DFT results

Compound; Space group; Method; Result
La3Rh4Al2; C2/m; r²SCAN; "electrons per atom (filled shells, Al 3p) 1.9; band centre from the Fermi level (filled shells, Al 3p) -2.84 eV"
NbPt8; I4/mmm, tetragonal; r²SCAN; "states at the Fermi level per eV per atom of its element (Nb 4d) 0.28; states at the Fermi level per eV per atom of its element (Pt 5d) 0.87"